Computed values

Task: estimate the PET-MAD-S 1.6 (machine-learned potential) result for ZnC4H4S4 (space group C2).
Answer: ΔHf -0.10 eV/atom

Q: What does DFT-LDA give for Ag4ZnCuAl2 (space group Cmmm) (lattice fixed to that of Pd4ZnCuAl2)?
A: The mean density of states in a window of roughly ±0.2 eV centred on EF is 0.225 states/eV per atom.

Task: estimate the SOGGA result for In2AuSn2 (space group P3m1).
Answer: mean density of states in a window of roughly ±0.2 eV centred on EF 0.409 states/eV per atom

Q: What does DFT-LDA give for ZnAlAsS (space group R3m)?
A: The harmonic average of the effective mass of holes over crystal directions is 0.259 m_0.

Task: estimate the MS-B86bl result for InGaO3 (space group Cmc21) (uniaxially strained by +1.5% along [100], zero transverse strain).
Answer: calculated smallest valence-to-conduction band gap at the same k-point 1.974 eV
Experimentally, unstrained InGaO3 (β-Ga2O3 type, C2/m) has a band gap of 3.3 eV (approximate).

Task: estimate the r2SCAN meta-GGA result for beta-Sn (space group I41/amd) (+0.5% uniaxial deformation along [001]).
Answer: mean density of states in a window of roughly ±0.2 eV centred on EF 0.444 states/eV per atom, Fermi velocity averaged over the Fermi surface 13.14 10⁵ m/s, E(ε) − E(0) 0.021 meV/atom and stress along the uniaxial loading direction (positive for tension) 0.305 GPa

Q: What does r2SCAN meta-GGA give for CrB-type SrSi (space group Cmcm)?
A: The calculated energy band gap is 0.00 eV.

Q: What does evGW0@r2SCAN give for CsIF6 (space group R-3) ((10-10) in-plane biaxial strain of -2%)?
A: The calculated smallest valence-to-conduction band gap at the same k-point is 7.317 eV.

Task: estimate the DFT (PBEsol) result for Rb2Mg3GeP4 (space group C222) (remark: doubtful).
Answer: static εr 13.5

Task: estimate the r2SCAN meta-GGA result for Ag6Zn (space group C2/m).
Answer: atomic volume 16.8 Å3/atom

Task: estimate the r2SCAN meta-GGA result for Rb2GeSeTe (space group P21/m) (on the lattice of K2GeSeTe) (remark: without LO-TO splitting).
Answer: ω_max(Γ) 271 cm-1

Q: What does rVV10 give for W2TiMoTe8 (space group P-6m2)?
A: The K0 is 38 GPa.

Task: estimate the HSE06 hybrid DFT result for YCl (space group R-3m).
Answer: calculated energy band gap 0.00 eV

Task: estimate the r2SCAN meta-GGA result for Ti3TaAl2C2 (space group P3m1).
Answer: ΔHf -0.80 eV/atom

Task: estimate the MACE-MPA-0 (machine-learned potential) result for BaCuO2 (space group P4/mmm).
Answer: lowest zone-center optical phonon frequency (negative if imaginary) 130.6 cm-1

Q: What does HSE06+D3(BJ) give for Sn3Se4Te2 (space group P3m1) (at 3 gigapascals)?
A: The calculated energy band gap is 0.00 eV.